[PET-OMat-S (machine-learned potential)] BaAg₂GaGe [P4/nmm], neutral missing Ag atom (4-fold site), 30-atom cell, from the pure elements: formation enthalpy = 0.96 eV
[r2SCAN meta-GGA] Y6Ga2Al [P-62m], neutral Y vacancy (11-fold site), 27-atom cell, from the pure elements: formation enthalpy = 1.95 eV
[r2SCAN meta-GGA] In₃AlN₂As₂ [Pm], neutral antisite As on the In sublattice (site 2 of 6), 32-atom cell, from the pure elements: formation enthalpy = 1.01 eV
[HSE06 hybrid DFT] Ca₅AuZn₄ [P4/mmm], neutral missing Zn atom (site 1 of 2), 40-atom cell, from the pure elements (remark: doubtful: it includes the strain energy of another functional's geometry): formation enthalpy = 0.73 eV
[r²SCAN+SOC] Hf₆CuZn₅ [C2/m], neutral missing Zn atom (site 3 of 3), 24-atom cell, from the pure elements (remark: doubtful: it includes the strain energy of another functional's geometry): formation enthalpy = 2.03 eV
[r2SCAN meta-GGA] Hg₃ZnSe₂Te₂ [Pm], neutral missing Zn atom, 32-atom cell, from the pure elements: formation enthalpy = 1.93 eV
[DFT (PBEsol)] NiAuCu₂Zn₄ [R3̄m], neutral antisite Au on the Ni sublattice, 32-atom cell, from the pure elements: formation enthalpy = 0.06 eV
[rev-vdW-DF2] beta-bismuth monoiodide, neutral missing I atom (site 1 of 2), 24-atom cell, Bi-rich: formation enthalpy = 1.26 eV